clean (0001) facet of Ru, reaction [C2H3O2]* + Ru(tmm)(CO)3 → [C2H3O2]Ru(tmm)(CO)2* + CO (Ru(tmm)(CO)3 = tricarbonyl(trimethylenemethane)ruthenium) at a full inhibitor layer of acetic acid (bound by AcOH → C2H3O2* + ½ H2; 7.6 per nm²), cell footprint 1.57 nm², gas pressure set to 10 Pa; transition-state theory on optB88-vdW//r2SCAN+rVV10 (remark: not checked against measurements; with estimated vibrations); Arrhenius activation energy of desorption of the gaseous product (250 °C): 0.21 eV; log10 of the rate constant of desorption of the gaseous product in s⁻¹ (250 °C): 12.6
amorphous Si3N4 with 4.3 NH2 and 4.3 NH per nm², reaction Mo(CO)6 → MoC6O6(NH2)* (in which the surface's Si-N bond parts, with what it took from the surface in brackets) at a full inhibitor layer of benzenethiol (bound by PhSH + NH2* → C6H5S* + NH3; 3.4 per nm²), 1.16 nm² cell, gas at 10 Pa; transition-state theory on r2SCAN+rVV10 (remark: not checked against measurements; its edge-sharing tetrahedra may be unusually reactive; one patch of a glass that a learned potential made; the slab has a lower form; with estimated vibrations); log10 of the net rate per site in s⁻¹, ignoring competing reactions (150 °C): -30.4; log10 of the net rate per site in s⁻¹, ignoring competing reactions (250 °C): -24.7; log10 of the net rate per site in s⁻¹, ignoring competing reactions (350 °C): -20.8
OH-covered (0001) face of α-Al2O3 bearing 15.3 bridging OH groups per square nanometre, ordered monolayer of the aminosilane C14H16F17NSi (O-H* + R-SiMe2(NMe2) → O-SiMe2R* + HNMe2, R = 1H,1H,2H,2H-perfluorodecyl), 3.41 molecules/nm², 2 per cell; r2SCAN+rVV10 on rev-vdW-DF2 geometries (remark: not checked against measurements); reaction energy per molecule (from the uncoated surface and the gas, negative if favourable): 0.44 eV
Ta(NMe2)5 adsorbed on bare amorphous InGaZnO4, coverage 0.86 × 10¹⁴ cm⁻², molecular state; r2SCAN+rVV10 (remark: not checked against measurements; partly dissociated, with a bond stretched by over 18%; one small patch, and a learned potential made the glass; at best metastable, as a reacted form is lower in r2SCAN+rVV10; a bond of the surface opens); adsorption energy (negative if bound): -3.58 eV
P42/nmc tetragonal HfO2 containing 6.25% silicon on the metal sites, epitaxially strained to the (111) plane of the polar phase at +3% biaxial strain, in its own lowest-energy orientation, single Hf30Si2O64 SQS; DFT-LDA (remark: not checked against measurements; the tetragonal cell is distorted, and is tetragonal only on average); shortest edge of the pseudocubic cell: 5.000 Å; middle edge of the pseudocubic cell: 5.097 Å; longest edge of the pseudocubic cell: 5.149 Å
SiMe3(NEt2) adsorbed on amorphous SiO2 with 2.1 OSiMe3 and 2.1 OH per nm², coverage 0.69 × 10¹⁴ cm⁻², molecular state; ωB97M-V//r2SCAN+rVV10 (remark: not checked against measurements; one small patch, and a learned potential made the glass; the surface is metastable, as it has a lower form); adsorption energy (negative if bound): -0.76 eV
magnesia (MgO), Pt_Mg defect, minimum-energy configuration at every charge state; HSE06 hybrid DFT (remark: not checked against measurements); relaxation volume (charge +1, Fermi level at the valence band top): 5.0 Å³; relaxation volume (charge +1, Fermi level at the conduction band bottom): 15.3 Å³
electron-attachment-induced fragmentation of vapor-phase SiHF3 into SiF3⁻ and neutral H; B2GP-PLYP-D3(BJ)//ωB97X-D3(BJ) (remark: not checked against measurements); thermochemical threshold energy at 0 K: 1.87 eV
adsorbed AlH2F on Al/Co-terminated CoAl(110); r2SCAN+rVV10//rev-vdW-DF2 (remark: the same calculation in rev-vdW-DF2 missed its lab check; the slab's lower magnetic state isn't used); adsorption energy (negative if bound): -4.00 eV; formation energy (against Al(s), HF(g) and H2(g)): -4.33 eV
clean (110) facet of W, reaction Hf(NMe2)4 → C8H23HfN4* + H* (by C-H scission; Hf(NMe2)4 = tetrakis(dimethylamido)hafnium) at a full inhibitor layer of butylphosphonic acid (bound by BuPO3H2 → PC4H10O3* + ½ H2; 5.4 per nm²), less one molecule per cell,, cell footprint 1.48 nm², gas pressure set to 10 Pa; transition-state theory on r2SCAN+rVV10 (remark: not checked against measurements; from a constrained structure, not a true saddle; the final products' energy is unknown; the reference layer relaxed to a lower form; with estimated vibrations); log10 of the net rate per site in s⁻¹, ignoring competing reactions (150 °C): -45.2; log10 of the net rate per site in s⁻¹, ignoring competing reactions (250 °C): -37.8; log10 of the net rate per site in s⁻¹, ignoring competing reactions (350 °C): -32.8
cleavage of hydrogen from surface-bound CH2N, with HCN and H both staying adsorbed, on Mo3Si(110) terminated by silicon; optB88-vdW//rev-vdW-DF2 (remark: not checked against measurements); reaction energy (each species adsorbed separately): 0.71 eV
hydroxylated monoclinic ZrO2(-111) facet bearing 4.5 bridging OH groups per square nanometer, reaction O-H* + HfCl4 → O-HfCl3* + HCl at a full inhibitor layer of aniline (bound by aniline + OH* → C6H6N* + H2O; 2.3 per nm²), less one molecule per cell,, cell footprint 1.33 nm², gas pressure set to 10 Pa; transition-state theory on ωB97M-V//r2SCAN+rVV10 (remark: not checked against measurements; from a constrained structure, not a true saddle; the true top may be higher; with estimated vibrations); Arrhenius activation energy of the reaction from the adsorbed state (250 °C): 1.10 eV; log10 of the rate constant of the reaction from the adsorbed state in s⁻¹ (250 °C): 2.5; log10 of the reaction probability per collision (250 °C): 0.0